transition-state theory on HSE06-D3(BJ)//r²SCAN+rVV10 gives the reaction AsH3(g) → AsH2* + H* (dissociative adsorption; AsH2 goes to the Si atom and H to the C atom) at the two atoms of one dimer (bare Si and bare C) on clean Si(001)-2×1 (2.36 nm² cell) (remark: r2SCAN+rVV10 missed its lab check on barriers) a log10 k (s⁻¹) for barrier crossing from the adsorbed state, 800 °C of 9.8 and a log10 k (s⁻¹) for barrier crossing from the adsorbed state, 1000 °C of 10.2.

transition-state theory on r²SCAN+rVV10 gives the etch step (*N)2SiF2 + HF(g) + NH3(g) → (*N)SiF3 + *NH + NH3(g) (HF breaking the Si-N back bond, with NH3 as the proton's relay; once the site has reacted with 1 HF) on amorphous Si3N4 with 4.3 NH2 and 4.3 NH per nm² (at the Si that starts bonded to F at 1.59, F at 1.61, N at 1.73 and N at 1.75 Å, whose 1.75 Å bond breaks, 1.16 nm² cell) (remark: this method missed its lab check on barriers; a lower path may exist; its edge-sharing tetrahedra may be unusually reactive; one patch of a glass that a learned potential made; one site of one small amorphous model; the surface is metastable, as it has a lower form) a log₁₀ of the surface reaction rate constant k (s⁻¹) from the adsorbed state at 25 °C of -11.1, a log₁₀ of the surface reaction rate constant k (s⁻¹) from the adsorbed state at 250 °C of -1.8 and a log₁₀ of the surface reaction rate constant k (s⁻¹) from the adsorbed state at 600 °C of 3.1.

transition-state theory on ωB97M-V//r²SCAN+rVV10 predicts that the etch step *NH2 + *NH → *N + NH3(g) (NH3 forming from NH2 and a neighbouring NH; once the site has reacted with 3 HF) on clean AlN(10-10) (0.93 nm² surface cell) (remark: not checked against measurements; the initial surface may have a lower form; the products lie above the transition state) has a log10(k [s⁻¹]) of the activated step at 25 °C of -39.9, a log10(k [s⁻¹]) of the activated step at 250 °C of -16.9 and a log10(k [s⁻¹]) of the activated step at 600 °C of -4.7.

transition-state theory on r²SCAN+rVV10 predicts that the reaction Cl* + H* → HCl(g) (recombinative desorption) at the two atoms of one dimer (Ge-Cl and Ge-H) on otherwise clean Ge(001)-2×1, strained by −1.5% in its plane (2.48 nm² cell) (remark: this method missed its lab check on barriers; the products lie above the transition state) has a common logarithm of the reaction rate constant over the barrier (s⁻¹) at T = 300 °C of -0.8, a common logarithm of the reaction rate constant over the barrier (s⁻¹) at T = 400 °C of 1.2 and a common logarithm of the reaction rate constant over the barrier (s⁻¹) at T = 500 °C of 2.8.